[r2SCAN meta-GGA] ScCu2Al in Fm-3m: volume = 14.6 Å³/atom
[r2SCAN meta-GGA] LaO2 in I4/mmm: volume = 15.9 Å³/atom
[r2SCAN meta-GGA] Al3IrHf2 in P63/mmc: volume = 16.6 Å³/atom
[r2SCAN meta-GGA] Na2CsAs4 in P4/mmm: volume = 24.9 Å³/atom